At the r²SCAN level, MgHg4SSe4 in R3m, #160 shows a formation energy per atom of -0.5 eV atom⁻¹. According to HISS, Ni2Cu3 in Immm, #71 (-1% biaxial strain in the (100) plane) (remark: doubtful: the cells may be in different spin or electronic states, so their differences needn't come from the stated change) has a density of states N(E) averaged over approximately EF ± 0.2 eV of 0.254 states/eV per atom, a DOS spin polarization near EF of -19.98 %, a max. atomic spin moment ms of 0.960 μ_B and a total energy per atom referenced to zero strain of 41.45 meV per atom. At the HSE06+D3(BJ) level, HfSnS4 in C2/m, #12 shows a calculated energy gap of 0.9 eV. At the r²SCAN level, Mg2Hf2Pt4SbAs3 in C2, #5 (-1.6% biaxial strain in the (001) plane) shows a volume of 19 A^3/atom.